Computed values

crystal & system & theory & remark & result \\
\hline
isolated slab with 6 metal-atom layers built from bulk P21/c ZrO$_2$ in the (001) orientation & 2×1 cell, bare, doped with 1 Al for Zr and 1 interstitial H per 54 Å² cell, dopants in the outermost cation layer & r2SCAN+rVV10 & not checked against measurements; includes a lasting rearrangement of the host & average change in bond vectors upon doping, cation layer 1 counted from the surface near the dopants 0.80 angstrom; average change in bond vectors upon doping, cation layer 2 counted from the surface near the dopants 0.33 angstrom; average change in bond vectors upon doping, cation layer 3 counted from the surface near the dopants 0.10 angstrom; average change in bond vectors upon doping, cation layer 4 counted from the surface near the dopants 0.04 angstrom; average change in bond vectors upon doping, cation layer 5 counted from the surface near the dopants 0.03 angstrom; average change in bond vectors upon doping, cation layer 6 counted from the surface near the dopants 0.02 angstrom \\
isolated slab with 6 metal-atom layers built from bulk P21/c ZrO$_2$ in the (-111) orientation & with 2 H2O taken up on each face, doped with 2 Y for Zr and 1 O vacancy per 44 Å² cell, dopants in the middle layers & r2SCAN+rVV10 & not checked against measurements & dopant-induced mean bond-vector change of cation layer 1 (counted from each surface and averaged over both faces) 0.07 angstrom; dopant-induced mean bond-vector change of cation layer 2 (counted from each surface and averaged over both faces) 0.12 angstrom; dopant-induced mean bond-vector change of cation layer 3 (counted from each surface and averaged over both faces) 0.27 angstrom \\
free-standing Hf$_{0.5}$Zr$_{0.5}$O$_2$ slab (parent phase: polar orthorhombic Pca21, orientation: (111), cation layers: 6) & polar axis c, Hf and Zr in alternate planes, with 1 × (OH⁻ added on the positive face and H⁺ added on the negative face), doped with 1 Sr for Hf and 1 O vacancy per 45 Å² cell, dopants in the outermost cation layer at the polarization's positive face & r2SCAN+rVV10 & not checked against measurements; includes a lasting rearrangement of the host & mean change on doping in the bond vectors of cation layer 1, counted from the polarization's positive face 0.52 angstrom; mean change on doping in the bond vectors of cation layer 2, counted from the polarization's positive face 0.11 angstrom; mean change on doping in the bond vectors of cation layer 3, counted from the polarization's positive face 0.03 angstrom; mean change on doping in the bond vectors of cation layer 4, counted from the polarization's positive face 0.01 angstrom; mean change on doping in the bond vectors of cation layer 5, counted from the polarization's positive face 0.00 angstrom; mean change on doping in the bond vectors of cation layer 6, counted from the polarization's positive face 0.00 angstrom \\
isolated slab of 6 cation layers cleaved from bulk rutile TiO$_2$ (P42/mnm) along the (110) plane & 2×1 cell, bare, doped with 1 Y for Ti and 1 interstitial H per 38 Å² cell, dopants in the second cation layer & r2SCAN+rVV10 & not checked against measurements & average change in bond vectors upon doping, cation layer 1 counted from the surface near the dopants 0.11 angstrom; average change in bond vectors upon doping, cation layer 2 counted from the surface near the dopants 0.28 angstrom; average change in bond vectors upon doping, cation layer 3 counted from the surface near the dopants 0.06 angstrom; average change in bond vectors upon doping, cation layer 4 counted from the surface near the dopants 0.03 angstrom; average change in bond vectors upon doping, cation layer 5 counted from the surface near the dopants 0.01 angstrom; average change in bond vectors upon doping, cation layer 6 counted from the surface near the dopants 0.01 angstrom \\